First-principles data

r²SCAN gives LiCu₂O₂ (Pnma) a density of 5.51 g/cm³, a signed distance to the hull of all other phases (positive above) of -19 meV/atom and a cohesive energy E_c of 4.11 eV per atom.
r2SCAN+rVV10 gives Cu₂Te₃ (Immm) a net magnetization of 0.00 μ_B/atom.
r²SCAN predicts that Ba₂BiNpO₆ (C2/m) has an E_form of -2.79 eV per atom.
PBE gives CeRhGe₂ (Cmcm) a density of 8.03 g/cm³, a signed distance to the hull of all other phases (positive above) of 24 meV/atom, a cohesive energy E_c of 5.18 eV per atom and an electronic DOS g(E_F) of 1.29 per eV per atom.
PBE gives InSbTe₂ (R3̄m) a net magnetization of 0.00 μ_B/atom.
PBE predicts that KBaMoF₆ (Cmcm) has an E_form of -2.87 eV per atom.
r²SCAN predicts that YCoN₂ (P4/mmm) has an average volume per atom of 11.5 Å³ per atom.
r2SCAN+rVV10 predicts that NbSiCl₈ (P1̄) has a computed energy band gap of 1.40 eV.
PBE predicts that PdNpTe (P6₃/mmc) has a maximum magnetic moment on an individual atom of 4.17 μ_B, a spontaneous magnetization of 0.81 T, an absolute DOS spin polarization at E_F of 56 % and an E(lowest non-FM order) − E(FM) of 24.9 meV per magnetic atom.
r²SCAN predicts that Rb₂CoI₄ (P2₁/m) has a net magnetization of 0.00 μ_B/atom.
r²SCAN gives Ti₂MoIn (Fm3̄m) a net magnetization of 0.00 μ_B/atom.
r²SCAN gives Gd₂ReC₂ (Pnma) a maximum magnetic moment on an individual atom of 7.04 μ_B, a spontaneous magnetization of 0.00 T, an absolute DOS spin polarization at E_F of 0.0 % and an E(lowest non-FM order) − E(FM) of -13 meV per magnetic atom.
r²SCAN predicts that Rb₂CuF₄ (I4/mmm) has a net magnetization of 0.00 μ_B/atom.
r²SCAN predicts that Ca₄Rh₅Si₃ (C2/m) has a density of 6.13 g/cm³, a signed distance to the hull of all other phases (positive above) of 131 meV/atom, a cohesive energy E_c of 4.84 eV per atom and an electronic DOS g(E_F) of 0.45 per eV per atom.
HSE06 gives CaScMoO₄ (Imma) a computed minimum direct band gap of 2.89 eV and a density of 4.38 g/cm³.
PBE gives Hg (quicksilver) (I4/mcm) an E_form of -0.01 eV per atom.